Task: estimate the r²SCAN result for (Ca, Hf)-codoped w-AlN with Ca on 8.33% and Hf on 8.33% of cation sites ((0001) thin film, in-plane biaxial strain -2%, one Al40Ca4Hf4N48 quasirandom supercell, homogeneous ferroelectric switching along the path through the planar h-BN-like configuration) (remark: the same calculation in r2SCAN+rVV10 missed its lab check; real films switch at far lower fields).
Answer: intrinsic coercive field from the path's steepest slope (forward) 41.2 MV/cm and intrinsic coercive field from the path's steepest slope (backward) 39.3 MV/cm